Calculated properties

At the DFT-PBE level, tetragonal TlGa<sub>2</sub>As<sub>3</sub> (space group I-4m2) shows an atomic volume of 26.3 Å³/atom.

At the LAK level, rhombohedral WTi<sub>4</sub>C<sub>5</sub> (space group R-3m) shows an atomic volume of 10.4 Å³/atom.